Crystal  Symmetry  System  Functional  E_form [eV atom⁻¹]  expt.
Sc₃BiSb₄Se₄Te₈  -  2D slab  PBE  -0.63  -
Rb2O  R-3m  -  PBE  -0.90  Rb2O (antifluorite, Fm-3m): formation enthalpy = -330 kJ/mol (298 K)